Simulation summary

compound, space group, method, remark, energy of formation [eV per atom]
intermetallic Co₆CuNi₅, Immm, GGA-PBEsol, -, 0.04
ordered Fe₃Al₀.₅Ga₀.₅Si₂, P6/mmm, HSE, doubtful, -0.08
Na₃PTe₄, Pmn2₁, PET-OMat-S (machine-learned potential), -, -0.48
Pd3Ga7, Im-3m, MS2, doubtful: it includes the strain energy of another functional's geometry, -0.45
Sr2ZrPbO6, Pmna, GGA-PBEsol, -, -2.58
TiAu4, C2/m, LDA, doubtful: it includes the strain energy of another functional's geometry, -0.26
PbHg₃S₂Se₂, Fmm2, PBEsol+D3(BJ), doubtful: it includes the strain energy of another functional's geometry, -0.20
AuAgGa2, Cmcm, PET-OMat-S (machine-learned potential), -, -0.10
Sn₆S₂SeTe₃, C2/m, r²SCAN, -, -0.31
Hf₄TaS₉Te, P3m1, mBEEF, doubtful: it includes the strain energy of another functional's geometry, -1.44
intermetallic CoCu₄Al₇, Cmm2, rSCAN, doubtful: it includes the strain energy of another functional's geometry, -0.10
SrSc2O4, Ama2, r²SCAN, doubtful: two programs disagree under PBEsol, -3.43
ordered Cs₁.₅K₀.₅AgP, Pm, PET-MAD-S 1.6+D3(BJ) (machine-learned potential), -, -0.41
Zn3Sn3Se4Te2, C2/m, HSE, doubtful: it includes the strain energy of another functional's geometry, -0.29
TiWCN, R3m, GGA-PBEsol, -, -0.79
NiZn2Al, P63/mmc, GGA-PBEsol, -, -0.27
zirconium iron antimonide (ZrFeSb), P6₃mc, GGA-PBEsol, -, -0.49
thallium rhodium sulfide (TlRhS₂), R3m, r²SCAN, -, -0.56
ZrNi2Al5, I4/mmm, PET-OMat-S (machine-learned potential), -, -0.59
intermetallic YPt₂Pb, P6₃/mmc, r²SCAN, -, -0.88
gallium carbide (Ga₄C₃), R3̄m, SevenNet-0 (machine-learned potential), -, 0.43
FeNi2Ga, P4/mmm, RPA@PBEsol, doubtful: it includes the strain energy of another functional's geometry, -0.24
MgPbSeTe, Pmm2, GGA-PBEsol, -, -0.65
sodium titanium oxide (NaTi₂O₄), Fd3̄m, SevenNet-l3i5 (machine-learned potential), -, -2.75
LuScH₂Br₄, P6̄, vdW-DF-cx, doubtful: it includes the strain energy of another functional's geometry, -1.75
cesium beryllium phosphide (CsBe₄P₃), P4/mmm, GGA-PBEsol, -, -0.38
vanadium indium germanide (V₂InGe), P4/mmm, GGA-PBEsol, -, 0.03
intermetallic HfRu₂Cu, P4/mmm, mBEEF, -, -0.26
indium gold antimonide (InAuSb), F4̄3m, HSE, -, -0.07
intermetallic Ta₄V₃W, P4/mmm, PET-OMAD-S (machine-learned potential), -, 0.00
silver scandium selenide (AgScSe₂), P3m1, LDA, doubtful: it includes the strain energy of another functional's geometry, -1.02
MgCd2ZnSe4, P1, GGA-PBEsol, -, -0.74